Computed values

CSiO4 (space group #82)
functional: LDA
computed minimum direct band gap: 7.005 eV

elpasolite Cs2LiLaCl6 (space group Fm-3m), at 1.5 GPa
functional: HSE03
computed minimum direct band gap: 6.084 eV